Formula & Symmetry & System & Functional & Theoretical E$_{g}$ [eV] & experimental value \\
\hline
Sr$_{2}$Cu$_{2}$CoO$_{2}$S$_{2}$ & #139 & (100)-oriented surface, 7.6 Å thick film & r²SCAN & 0.0 & - \\
Au8Sn & I4/mmm & (110) surface, 12.5 Å film & DFT-LDA & 0.0 & - \\
Ba$_{6}$Pd$_{2}$Zn & #162 & - & HISS & 0.0 & - \\
PdSe & #131 & (101)-oriented surface, 12.7 Å thick film & r²SCAN & 0.0 & PdSe (B34, P42/m): band gap 0.2 eV (polycrystal, thermal gap, n-type) \\
Ga$_{5}$NP$_{3}$As & #160 & (11$\bar{2}$0)-oriented surface, 5.6 Å thick film & HSE & 1.2 & - \\
CuInS$_{2}$ & - & film, in (010) orientation,, around 8 Å in thickness, indices relative to the ordered structure's axes, outermost S exchanged for Se & HSE & 1.9 & - \\
CaZnAs & #12 & (010)-oriented surface, 6.3 Å thick film & HSE12s & 0.5 & - \\
Ti6Al2C & Fm-3m & - & r²SCAN & 0.0 & - \\
WPt$_{5}$Cu$_{4}$ & #123 & - & HISS & 0.0 & - \\
LiTl2TiCl6 & - & (10-10) film, about 12 Å thick (on the ordered crystal's own axes), with F for the outermost Cl & r²SCAN & 1.0 & - \\
SrAlSiH & - & film, in (11$\bar{2}$0) orientation,, around 8 Å in thickness & mBEEF & 0.8 & - \\
ZnCd$_{5}$B$_{2}$P$_{2}$O$_{14}$ & #1 & - & HSE & 4.1 & - \\